Y3Ir2AgIn3 (P-62m, No. 189), (10-10) facet, 6.6 Å thick film | optB88-vdW (remark: doubtful: it includes the strain energy of another functional's geometry) | surface energy: 1.44 J/m2
PuBi (Fm-3m), (110) surface, 8.9 Å film | LDA (remark: not the ground state) | work function: 4.08 eV
RbMoPO5Cl (P4/nmm, No. 129), (1 0 0) facet, 6.5 Å thick film | LDA (remark: doubtful: it includes the strain energy of another functional's geometry) | surface energy: 0.30 J/m2
Au8CuIn2 (Immm, No. 71), (0 0 1) facet, 11.8 Å thick film | HSE | work function: 4.46 eV